DFT results

With LDA, we obtain for Ba2HgO2Cl2 [C2/m] (remark: doubtful: it includes the strain energy of another functional's geometry) a formation enthalpy of -2.29 eV/atom. With SCAN, we obtain for SnPb5Si4Ge2 [Cm] (remark: doubtful: it includes the strain energy of another functional's geometry) a formation enthalpy of 0.28 eV/atom. With r²SCAN+rVV10, we obtain for TiCrN [P4/nmm] a formation enthalpy of -1.24 eV/atom. Calculations on BeZn2CdTe4 [P-42m] with PBEsol yield a formation enthalpy of -0.36 eV/atom. Calculations on Ag4Cd2Si2SeS7 [Pm] with MS-PBEl (remark: doubtful: it includes the strain energy of another functional's geometry) yield a formation enthalpy of -0.39 eV/atom. With mBEEF, we obtain for Hf2WAl3 [R-3m] a formation enthalpy of -0.36 eV/atom. Calculations on PtPdAgIn [Pmmm] with rMS-RPBEl yield a formation enthalpy of -0.35 eV/atom. Calculations on NbV2C2 [R-3m] with LDA yield a formation enthalpy of -0.56 eV/atom. Calculations on Sr3GeO [Imma] with PBEsol yield a formation enthalpy of -1.49 eV/atom. With LDA, we obtain for ordered Sn0.75Ge0.25O2 [P-4m2] (remark: doubtful: it includes the strain energy of another functional's geometry) a formation enthalpy of -1.76 eV/atom. With SCAN+rVV10, we obtain for Zr2RuCo3 [R-3m] (remark: doubtful: the cells may be in different spin or electronic states, so their differences needn't come from the stated change) a formation enthalpy of -0.29 eV/atom. With PBEsol+D3(BJ), we obtain for Ba3Cu2Cd2As4 [P-3m1] (remark: doubtful: it includes the strain energy of another functional's geometry) a formation enthalpy of -0.69 eV/atom. With LDA, we obtain for BaCdAu2Ga [I-4m2] a formation enthalpy of -0.52 eV/atom. With vdW-DF-C09, we obtain for TiSnTaSe6 [P3m1] (remark: doubtful: it includes the strain energy of another functional's geometry) a formation enthalpy of -0.75 eV/atom. With PET-OMAD-S (machine-learned potential), we obtain for Ti2NbCN2 [Imm2] a formation enthalpy of -1.47 eV/atom. With MACE-MPA-0 (machine-learned potential), we obtain for LiGaCl4 [I-4] a formation enthalpy of -1.53 eV/atom.